rev-vdW-DF2//r²SCAN+rVV10 predicts that the ligand transfer F* + Zn(CH3)2 → CH3* + ZnF(CH3), which hands CH3 to a top Hf atom (originally bonded to 5 F and 1 O) on am-HfO2 with 6.7 F per nm² of surface (cell area 1.19 nm²) (remark: r2SCAN+rVV10 missed its lab check on barriers; a higher saddle may lie on the way; a lower path may exist; one patch of a glass that a learned potential made; the barrier may be largely the molecule's release from another site; the surface is metastable, as it has a lower form) has an intrinsic barrier from the adsorbed state of 1.22 eV, an energy of the TS referenced to the separated reactants of 0.59 eV, a reverse barrier from the adsorbed products of 0.27 eV and an overall activation barrier including product desorption (maximum energy increase from any state to a subsequent one) of 1.78 eV.

HSE06-D3(BJ)//r²SCAN+rVV10 gives the reaction Si2H6(g) → SiH3* + SiH3* (dissociative adsorption) at the two atoms of one dimer (bare Ge and bare Ge) on otherwise Cl-covered Ge(001)-2×1 (2.56 nm² cell) (remark: r2SCAN+rVV10 missed its lab check on barriers; the saddle may be that of another motion) a forward reaction barrier from the adsorbed state of 0.51 eV, an apparent barrier referenced to separated reactants of -0.58 eV, an E_a,rev of 1.82 eV and an overall barrier height, largest energy difference between any state and a later, higher one of 0.51 eV.

rev-vdW-DF2//r²SCAN+rVV10 predicts that the etch step *AlCl + *Cl → AlCl2(g) (the Al is an adatom, and takes Cl from the terrace) on Al(111) + 0.9 Cl nm⁻² (terrace) (cell area 1.10 nm²) (remark: not checked against measurements; the saddle may be that of another motion) has a ΔE‡ of 0.04 eV and a reverse barrier from the adsorbed products of 0.33 eV.

r²SCAN+rVV10 gives the reaction Si-H + HF → Si-F + H2 of one molecule with one Si-H bond in hydrogenated amorphous silicon (a-Si:H) containing 10% hydrogen (H12Si108 supercell) (at one 1.5 Å bond picked for a low product, with the attacked Si bonded to 1 H and 3 Si, and the leaving H to 1 Si) (remark: barely checked against measurements; a learned potential made the glass; probably about 0.2 eV too low, to judge by coupled cluster on molecules) an activation energy E_a from the lowest-energy pre-reaction state at the bond of 1.44 eV.

rev-vdW-DF2//r²SCAN+rVV10 gives the reaction Si(nBu)(OH)3 → Si(nBu)(OH)2* + OH* (Si(nBu)(OH)3 = butyltrihydroxysilane) on bare Cu(111) (0.88 nm² cell) (remark: r2SCAN+rVV10 missed its lab check on barriers; crowded by its periodic images) a transition-state energy relative to the adsorbed state of 1.36 eV.

rev-vdW-DF2//r²SCAN+rVV10 predicts that the reaction H* + H* → H2(g) (recombinative desorption) at the two atoms of one dimer (Si-H and Si-H) on otherwise bare Si(001)-(2×1) with one Ge atom immediately beneath the site (surface supercell of 2.36 nm²) (remark: r2SCAN+rVV10 missed its lab check on barriers) has a forward reaction barrier, E_a,fwd of 2.32 eV and a reverse barrier from the adsorbed products of 0.58 eV.

rev-vdW-DF2//r²SCAN+rVV10 predicts that the ligand transfer F* + Si(CH3)4 → CH3* + SiF(CH3)3, which hands CH3 to a top Mg atom (originally bonded to 5 F) on MgF2(110) (1.58 nm² cell) (remark: r2SCAN+rVV10 missed its lab check on barriers) has an intrinsic barrier from the adsorbed state of 2.44 eV, an energy of the TS referenced to the separated reactants of 1.70 eV, a reverse barrier from the adsorbed products of 0.65 eV and an overall activation barrier including product desorption (maximum energy increase from any state to a subsequent one) of 2.44 eV.

rev-vdW-DF2//r²SCAN+rVV10 gives the reaction Si-H* + SiHCl3 → Si-SiHCl2* + HCl (ligand exchange on a hydrogen-ended surface) on Si(100)-(2×1), with one H on each dimer atom (1.18 nm² cell) (remark: not checked against measurements) a forward reaction barrier from the adsorbed state of 1.78 eV, an apparent barrier referenced to separated reactants of 1.49 eV, a reverse barrier from the adsorbed products of 1.12 eV and an effective energy barrier including the desorption step (largest climb from any state to any later state) of 1.78 eV.

r²SCAN+rVV10 predicts that the reaction C4H10O3P* + H2 → BuPO3H2 + H* at a full inhibitor layer of butylphosphonic acid (bound by BuPO3H2 + OH* → PC4H10O3* + H2O; 4.7 per nm²) on amorphous Ta2O5 with 4.7 OH/nm² (supercell area of 1.27 nm²) (remark: this method missed its lab check on layers' densities and losses; one patch of a glass that a learned potential made; the reference surface relaxed to a lower form; the slab has a lower form) has a transition-state energy relative to the adsorbed state of 0.90 eV, a transition-state energy referenced to the reactants at infinite separation of 0.75 eV, an E(adsorbed products) − E(separated reactants) of 0.67 eV, an overall reaction energy, separated reactants to separated products of 2.73 eV and a by-product desorption energy of 2.06 eV.

RPBE//r²SCAN+rVV10 predicts that the reaction toluidine → C7H8N* + H* (by C-H scission; toluidine = p-toluidine) on bare Ru(0001) (1.01 nm² cell) (remark: r2SCAN+rVV10 missed its lab check on barriers) has a transition-state energy relative to the adsorbed state of 0.92 eV and a transition-state energy referenced to the reactants at infinite separation of 0.15 eV.

r²SCAN+rVV10 predicts that the reaction Ru(dmbd)(CO)3 → Ru(CO)3* + dmbd* (Ru(dmbd)(CO)3 = tricarbonyl(2,3-dimethylbutadiene)ruthenium) at a full inhibitor layer of ethanol (bound by EtOH → C2H5O* + ½ H2; 6.7 per nm²), less one molecule per cell, on TiN(100) (clean surface) (supercell area of 1.78 nm²) (remark: not checked against measurements; a structure isn't fully relaxed; from a constrained structure, not a true saddle; its electronic state is in doubt) has a transition-state energy relative to the adsorbed state of 2.42 eV.

RPBE//r²SCAN+rVV10 predicts that the reaction Mg (adatom) + In (top layer) → Mg (top layer) + In (adatom) (an adatom's exchange into the top layer) on clean InAs (110) (surface supercell of 1.57 nm²) (remark: not checked against measurements) has a forward reaction barrier, E_a,fwd of 0.88 eV and an E_a,rev of 1.39 eV.

r²SCAN on r²SCAN+rVV10 geometries predicts that the reaction Si-O + H2 → Si-H + H-O of one molecule with one Si-O bond in a-SiO2 with OH:Si = 1:6 (Si36O75H6 cell) (bond with min. E_TS among those tested) (remark: barely checked against measurements; the glass is a bond-switching model; probably about 0.2 eV too low, to judge by coupled cluster on molecules) has an activation energy E_a from the lowest-energy pre-reaction state at the bond of 2.15 eV.

r²SCAN+rVV10 predicts that the reaction Si-N + NH3 → Si-NH2 + H-N of one molecule with one Si-N bond in Si3N4 in non-crystalline form (attack on Si bonded to 4 N, cleaving one typical 1.74 Å bond to N that links 3 Si, at 109° and 130° to that bond) (remark: barely checked against measurements; a learned potential made the glass; other bonds change too; probably about 0.2 eV too low, to judge by coupled cluster on molecules; includes the molecule's move from another atom, where it may react more easily; the attacked bond doesn't fully break; a higher saddle may lie on the way) has an activation energy E_a from the lowest-energy pre-reaction state at the bond of 1.37 eV.

RPBE//r²SCAN+rVV10 gives the reaction O-AlEt2* + H → O-AlEt(CH2CH2)* + H2 (hydrogen abstraction by a radical; following O-H* + AlEt3 → O-AlEt2* + C2H6; the grafted Al is bonded to one O and one OH of the surface) on (101) face of α-cristobalite (SiO2) bearing 4.9 single silanols (≡Si–OH) per square nanometre (simulation cell of area 1.63 nm²) (remark: not checked against measurements) a barrier height ΔE‡ referenced to the adsorbed reactant state of 0.03 eV, an E(TS) − E(separated reactants) of 0.11 eV, a reverse barrier from the adsorbed products of 0.49 eV and an overall E_a (max. rise from any state to a later state, incl. desorption) of 0.11 eV.

rev-vdW-DF2//r²SCAN+rVV10 gives the reaction O-H* + MoCp2H2 → O-MoH2(C5H5)* + CpH (MoCp2H2 = bis(cyclopentadienyl)dihydridomolybdenum) on hydroxylated m-ZrO2(-111) surface (4.5 bridging OH/nm²) (supercell area of 1.33 nm²) (remark: r2SCAN+rVV10 missed its lab check on barriers; includes a rearrangement of the surface) a transition-state energy relative to the adsorbed state of 1.55 eV.

r²SCAN+rVV10 gives the reaction B2H6 → H* + B2H5* (dissociative adsorption) on bare W(110) (1.13 nm² cell) (remark: this method missed its lab check on barriers; a higher saddle may lie on the way; a lower path may exist; other bonds change too; the saddle covers only a later part of the step) a barrier height with respect to the start of the path of 0.03 eV, an apparent barrier referenced to separated reactants of -1.56 eV and an E_a,rev of 0.83 eV.

rev-vdW-DF2//r²SCAN+rVV10 predicts that the reaction PH3(g) → PH2* + H* (dissociative adsorption; PH2 goes to the Si atom and H to the C atom) at the two atoms of one dimer (bare Si and bare C) on clean Si(001) 2×1 (surface supercell of 2.36 nm²) (remark: r2SCAN+rVV10 missed its lab check on barriers; the adsorbed state is at another site) has a forward reaction barrier from the adsorbed state of 0.96 eV.

r²SCAN+rVV10 gives the reaction O-Ti(NMe2)3* + H2O → O-Ti(NMe2)2(OH)* + HNMe2 (co-reactant's ligand exchange; following O-H* + Ti(NMe2)4 → O-Ti(NMe2)3* + HNMe2; the grafted Ti is bonded to one O of the surface) on hydroxylated anatase TiO2(001) with 4.7 terminal OH/nm² (surface supercell of 1.28 nm²) (remark: this method missed its lab check on barriers; a barrierless path may exist; a higher saddle may lie on the way; a lower path may exist) a forward reaction barrier from the adsorbed state of 0.77 eV, an apparent barrier referenced to separated reactants of 0.07 eV and a reverse barrier from the adsorbed products of 0.93 eV.

HSE06-D3(BJ)//r²SCAN+rVV10 gives the reaction Ru(EtCp)2 → C14H17Ru* + H* (by C-H scission, and then H2O leaves to the gas, taking the surface's OH with it; Ru(EtCp)2 = bis(ethylcyclopentadienyl)ruthenium) on Cu2O(100) with 5.6 bridging OH/nm² (model of native copper oxide) (supercell area of 1.43 nm²) (remark: r2SCAN+rVV10 missed its lab check on barriers) a transition-state energy relative to the adsorbed state of 1.69 eV and a transition-state energy referenced to the reactants at infinite separation of 0.45 eV.

HSE06-D3(BJ)//r²SCAN+rVV10 predicts that the reaction In(CH3)3(g) → In(CH3)2* + CH3* (dissociative adsorption; In(CH3)2 goes to the P atom and CH3 to the In atom) at the two atoms of one dimer (bare In and bare P) on bare InP(001)(2×4) mixed-dimer surface (surface supercell of 2.77 nm²) (remark: r2SCAN+rVV10 missed its lab check on barriers) has a forward reaction barrier from the adsorbed state of 0.31 eV, an apparent barrier referenced to separated reactants of -0.77 eV and an E_a,rev of 0.73 eV.

r²SCAN+rVV10 predicts that the reaction SiHSiH3(g) + H* → SiH2(SiH3)* (insertion in a surface bond) at a surface Sn atom next to Ge on (2×1) phase of H-covered Ge(001) (surface supercell of 2.56 nm²) (remark: not checked against measurements; no saddle was found) has a barrier height with respect to the start of the path of 0.00 eV.

ωB97M-V//r²SCAN+rVV10 gives the reaction O-H* + Ta(NMe2)5 → O-Ta(NMe2)4* + HNMe2 (first ligand exchange) on hydroxylated α-Al2O3(0001), with 15.3 bridging OH per nm² (1.37 nm² cell) (remark: r2SCAN+rVV10 missed its lab check on barriers) a forward reaction barrier from the adsorbed state of 1.32 eV, an apparent barrier referenced to separated reactants of 0.34 eV and a reverse barrier from the adsorbed products of 0.16 eV.

HSE06-D3(BJ)//r²SCAN+rVV10 gives the reaction Mo(MeCp)(CO)2(NO) → Mo(MeCp)(CO)(NO)* + CO (Mo(MeCp)(CO)2(NO) = dicarbonyl(methylcyclopentadienyl)(nitrosyl)molybdenum) on AlN(0001) with three NH2 and one NH3 per four surface Al atoms (supercell area of 1.00 nm²) (remark: r2SCAN+rVV10 missed its lab check on barriers; the polar slab has an unscreened field) a transition-state energy relative to the adsorbed state of 1.72 eV and a transition-state energy referenced to the reactants at infinite separation of 0.98 eV.